DFT results

α-cristobalite SiO2(101) with 4.9 single silanols per nm², band of the symmetric N-C stretch of CH3 bonded to N (mixed with the rock of CH3 bonded to N; one mode per cell) at the reacting site after the step O-Hf(C5H5)(NMe2)2* → O-HfH(C5H5)(NMe2)* + MeN=CH2 (earlier: HfCp(NMe2)3 binds at O-H and loses NMe2 as HNMe2), 1.6 nm² cell; rev-vdW-DF2 (remark: the product may have lower forms); average bond length for the stretching mode 1.460 Å